DFT results

Compound & System & Theory & Remark & Result \\
\hline
H$_2$O_ads + O_ads → 2 OH_ads on Mo(110) pre-covered with 8.0 O per nm² & 1.12 nm² cell & RPBE//rev-vdW-DF2 & not checked against measurements & reaction energy (each species adsorbed separately) -0.05 eV \\
reaction CpH* → cyclo[CCH2CHCHCH]* + H* on Hf/N-terminated HfN(100) & - & RPBE//rev-vdW-DF2 & not checked against measurements & reaction energy (each species adsorbed separately) 0.65 eV \\
CHC_ads → CH_ads + C$_{ads}$ on TiSi$_2$(131) (C54 structure, Si/Ti termination, a < b < c) & - & optB88-vdW//rev-vdW-DF2 & not checked against measurements; the surface itself rearranges & reaction energy (each species adsorbed separately) -0.09 eV \\
amorphous Si$_2$N$_2$O with 1.7 × 10¹⁴ NH$_2$/cm², 3.4 × 10¹⁴ OH/cm² and 3.4 × 10¹⁴ NH/cm² & etch step (*N)(*O)2Si(NH2) + HF(g) → (*O)2SiF(NH2) + *NH (HF breaking the Si-N back bond), at the Si that starts bonded to O at 1.63, O at 1.64, N at 1.71 and N at 1.72 Å, whose 1.72 Å bond breaks, 1.18 nm² cell & HSE06-D3(BJ)//r2SCAN+rVV10 & not checked against measurements; its edge-sharing tetrahedra may be unusually reactive; one patch of a glass that a learned potential made; one site of one small amorphous model; the surface is metastable, as it has a lower form & reaction energy (from the separated reactants to the product) -0.49 eV \\
hydroxylated (101) surface of α-cristobalite SiO$_2$, 4.9 OH nm⁻², all single silanols & reaction O-AlEt2* + OH → O-AlEt(OH)* + Et (ligand's substitution by a radical; following O-H* + AlEt3 → O-AlEt2* + C2H6; the grafted Al is bonded to one O and one OH of the surface), 1.63 nm² cell & RPBE//r2SCAN+rVV10 & not checked against measurements & reaction energy (from the separated reactants to the separated products) -2.63 eV; reaction energy (from the separated reactants to the separated products, at the best site found) -2.77 eV; reaction energy (from the separated reactants to the adsorbed products, before desorption) -2.48 eV; desorption energy of the gaseous product -0.15 eV \\
Rh(cod)* + O* ⟶ Rh(cyclo[CCH$_2$CH$_2$CHCHCH$_2$CH$_2$CH])* + OH* over rhodium(100) & cod: 1,5-cyclooctadiene & r2SCAN+rVV10//rev-vdW-DF2 & this method puts whole depositions too far uphill & reaction energy (each species adsorbed separately) -0.35 eV \\
the reaction CO* → C* + O* on Si-terminated NbSi2(10-12) precovered with 13.7 Si per nm² & 1.53 nm² cell & RPBE//rev-vdW-DF2 & not checked against measurements; the surface itself rearranges; the layer has a lower arrangement that the search missed & reaction energy (each species adsorbed separately) -1.22 eV \\
amorphous-phase Zr$_2$Al$_2$O$_7$ & reaction Zr-O + NH3 → Zr-NH2 + H-O of one molecule with one Zr-O bond, at one 2.17 Å bond picked for a low transition state, with the attacked Zr bonded to 7 O, and the leaving O to 1 Al and 2 Zr at angles of 99° and 138° to the bond & rev-vdW-DF2 on r2SCAN+rVV10 geometries & the same calculation in r2SCAN+rVV10 missed its lab check on reaction energies; a learned potential made the glass; other bonds change too; the search is unsure in glasses with a metal; the attacked bond doesn't fully break & reaction energy (from the free gas and the empty glass, negative if favourable) 0.93 eV \\
decomposition of surface-bound HCO to surface-bound CO and H on Si-terminated ZrSi$_2$(021) (c < a < b) & - & RPBE//rev-vdW-DF2 & not checked against measurements & reaction energy (each species adsorbed separately) -0.19 eV \\
Si$_3$H$_8$(ads) → SiH$_3$SiHSiH$_3$(ads) + H(ads) on TaSi$_2$(10$\bar{1}$2) (Si termination, Si precoverage 11.8 nm⁻²) & 1.53 nm² cell & optB88-vdW//rev-vdW-DF2 & not checked against measurements & reaction energy (each species adsorbed separately) -1.17 eV \\
reaction Rh(Cp)* → Rh(cyclo[CCHCHCHCH])* + H* on Al/Rh-terminated RhAl(110) precovered with 3.0 Cl per nm² & 1.01 nm² cell & r2SCAN+rVV10//rev-vdW-DF2 & this method puts whole depositions too far uphill & reaction energy (each species adsorbed separately) 0.22 eV \\
amorphous SrTiO3 & reaction Ti-O + NH3 → Ti-NH2 + H-O of one molecule with one Ti-O bond, at one 1.77 Å bond picked for a low transition state, with the attacked Ti bonded to 5 O, and the leaving O to 1 Ti and 3 Sr at angles of 91°, 100° and 147° to the bond & r2SCAN+rVV10 & this method missed its lab check on reaction energies; a learned potential made the glass; other bonds change too; the search is unsure in glasses with a metal; the attacked bond doesn't fully break & reaction energy (from the free gas and the empty glass, negative if favourable) 0.03 eV \\
Langmuir–Hinshelwood reaction of Ir(acac)* with O* to Ir(CH$_3$C(O)CHC(CH$_2$)O)* + OH* on the Ir(100) facet & acac: acetylacetonate & rev-vdW-DF2 & this method puts whole depositions too far uphill & reaction energy (each species adsorbed separately) -0.52 eV \\
H-Si(111) surface with each top Si atom singly terminated & etch step (*Si)2SiI2 + I2(g) → (*Si)SiI3 + *SiI (I2 breaking the Si-Si back bond; once the site has reacted with 1 HI), 1.15 nm² cell & r2SCAN+rVV10 & not checked against measurements; a ligand bridges two atoms, which the equation doesn't show; other bonds change too & reaction energy (from the separated reactants to the product) 1.23 eV \\
reaction Ru(dmpd)2* → Ru(CH3C(CH2)CC(CH2)CH3)(dmpd)* + H* on Ru(10-11) & dmpd: 2,4-dimethylpentadienyl & r2SCAN+rVV10//rev-vdW-DF2 & this method puts whole depositions too far uphill; close to its periodic image, so may depend on the cell's size & reaction energy (each species adsorbed separately) -3.91 eV \\
SiN(CH$_3$)$_2$* + H* → HN(CH$_3$)$_2$* + Si* step on the Co/Si-terminated (110) facet of CoSi$_2$ & - & optB88-vdW//rev-vdW-DF2 & not checked against measurements & reaction energy (each species adsorbed separately) 0.17 eV \\
Al$_2$O$_3$(1$\bar{1}$02) (α phase) with a hydroxylated surface of 4.1 terminal and 4.1 bridging OH per square nanometre & etch step *Al + *OH + HF(g) + HF(g) → *Al-F + HF(g) + H2O(g) (HF turning OH into H2O, with a second HF as the proton's relay), 1.22 nm² cell & r2SCAN+rVV10 & not checked against measurements & reaction energy (from the separated reactants to the separated products) -0.56 eV; reaction energy (from the separated reactants to the adsorbed products, before desorption) -3.59 eV; desorption energy of both gaseous products 3.03 eV \\
fluorinated rutile SnO2(110), with 9.3 F per nm² & ligand transfer F* + AlCl(CH3)2 → Cl* + AlF(CH3)2, which hands Cl to a top Sn atom (originally bonded to 5 O and 1 F), 1.29 nm² cell & r2SCAN+rVV10 & not checked against measurements; other bonds change too; sensitive to the slab's thickness & reaction energy (from the separated reactants to the separated products) -0.44 eV \\
(2×1)-reconstructed Si$_{0.5}$Ge$_{0.5}$(100) surface with each dimer atom terminated by one fluorine atom & etch step (*Ge)(*Si)GeF2 + H(g) → (*Si)GeHF2 + *Ge• (H• breaking the Ge-Ge back bond; once the site has reacted with 1 F2), at a site with one Ge that starts bonded to F at 1.72, F at 1.78, Si at 2.40 and Ge at 2.43 Å, whose 2.43 Å bond breaks, 1.22 nm² cell & rev-vdW-DF2//r2SCAN+rVV10 & not checked against measurements; one random arrangement of the alloy & reaction energy (from the separated reactants to the product) -1.17 eV; reaction energy (from the separated reactants to the product, at the best site found) -1.44 eV \\
elementary step Zr(CH$_3$)Cl$_3$* → ZrCl$_3$* + CH$_3$* on the Al-terminated D0₂₃-ZrAl$_3$(110) slab & - & r2SCAN+rVV10//rev-vdW-DF2 & this method puts whole depositions too far uphill & reaction energy (each species adsorbed separately) 0.61 eV \\
amorphous-phase As$_2$Se$_3$ & reaction Se-Se + HF → Se-F + H-Se of one molecule with one Se-Se bond, at one 2.35 Å bond picked for a low transition state, for a low product and as typical, with the attacked Se bonded to 1 Se and 1 As, and the leaving Se to 1 Se and 1 As at an angle of 101° to the bond & rev-vdW-DF2 on r2SCAN+rVV10 geometries & the same calculation in r2SCAN+rVV10 missed its lab check on reaction energies; a learned potential made the glass; other bonds change too; the attacked bond doesn't fully break & reaction energy (from the free gas and the empty glass, negative if favourable) 0.86 eV \\
hydrogenated amorphous silicon carbide (a-SiC:H, 42 at.% H, Si$_{40}$C$_{44}$H$_{60}$ cell) & reaction Si-C + HBr → Si-Br + H-C of one molecule with one Si-C bond, at one 1.89 Å bond picked for a low product, with the attacked Si bonded to 4 C, and the leaving C to 1 H and 3 Si at angles of 84°, 113° and 116° to the bond & r2SCAN+rVV10 & this method missed its lab check on reaction energies; the glass is a bond-switching model & reaction energy (from the free gas and the empty glass, negative if favourable) -1.53 eV \\
the reaction Si3H8* → SiH3SiHSiH3* + H* on Si-terminated NiSi2(111) precovered with 8.7 Cl per nm² & 1.15 nm² cell & RPBE//rev-vdW-DF2 & not checked against measurements; the surface itself rearranges & reaction energy (each species adsorbed separately) 1.77 eV \\
CHCCHCC(a) → CHCC(a) + CHC(a) at the Al-terminated NiAl(100) surface & - & optB88-vdW//rev-vdW-DF2 & not checked against measurements & reaction energy (each species adsorbed separately) -0.05 eV \\
H/4H-SiC(0001) at a coverage of one H on every surface Si site & etch step (*C)3Si• + ClF3(g) → (*C)3SiF + ClF2(g) (the dangling bond taking F from ClF3), 0.98 nm² cell & rev-vdW-DF2//r2SCAN+rVV10 & not checked against measurements; a state is metallic, and so sensitive to the k-mesh; on the hexagonally stacked one of this polytype's two terraces & reaction energy (from the separated reactants to the adsorbed products, before desorption) -4.75 eV \\
clean MgO(100) surface & etch step COF2(g) → COF (on 1 Mg and 1 O) + F (on 2 Mg), with the surface's Mg-O parted (COF2 breaking its C-F bond), 1.41 nm² cell & r2SCAN+rVV10 & not checked against measurements; the product is barely a minimum & reaction energy (from the separated reactants to the product) -0.79 eV \\
clean GaP(110) & reaction Te (adatom) + P (top layer) → Te (top layer) + P (adatom) (an adatom's exchange into the top layer), 1.25 nm² cell & HSE06-D3(BJ)//r2SCAN+rVV10 & not checked against measurements & reaction energy 0.56 eV \\
reaction Hf(cyclo[C(CH2)CHCHCHCH])(CH3O)(MeCp)(CH3)* → Hf(CH3O)(MeCp)(CH3)* + cyclo[C(CH2)CHCHCHCH]* on Si-terminated HfSi(210) (axes b < c < a) & - & r2SCAN+rVV10//rev-vdW-DF2 & this method puts whole depositions too far uphill; an adsorbate's ring lies on the surface, and has nearly left its metal & reaction energy (each species adsorbed separately) -0.93 eV \\
reaction Ti(CH3)2Cp2* → Ti(CH2)(CH3)Cp2* + H* on Si/Ti-terminated Ti5Si3(0001) & - & rev-vdW-DF2 & this method puts whole depositions too far uphill; the program warned about an electronic state; a bond is so stretched that an adsorbate may be little more than its pieces; an adsorbate's ring lies on the surface, and has nearly left its metal & reaction energy (each species adsorbed separately) -1.99 eV \\
the reaction WOCl4* → WOCl3* + Cl* on Si-terminated tetragonal WSi2(112) precovered with 14.5 Si per nm² & 1.24 nm² cell & rev-vdW-DF2 & this method puts whole depositions too far uphill; the surface itself rearranges; the layer rearranges into a lower form than its reference; the search may have missed a lower arrangement of the layer & reaction energy (each species adsorbed separately) -1.16 eV \\
Al(C$_2$H$_5$)$_3$(ads) → Al(C$_2$H$_5$)$_2$(ads) + C$_2$H$_5$(ads) on mixed-terminated (Al/Ru) RuAl(110) & - & rev-vdW-DF2 & this method puts whole depositions too far uphill & reaction energy (each species adsorbed separately) -0.31 eV \\
CH$_3$N(CH$_3$)CH$_2$C(CH$_3$)O loss from adsorbed Cu(CH$_3$N(CH$_3$)CH$_2$C(CH$_3$)O) to give Cu* + CH$_3$N(CH$_3$)CH$_2$C(CH$_3$)O* on Al/Cu-terminated η2-CuAl(001) (b < c < a setting) & - & optB88-vdW//rev-vdW-DF2 & this method puts whole depositions too far uphill & reaction energy (each species adsorbed separately) -0.20 eV \\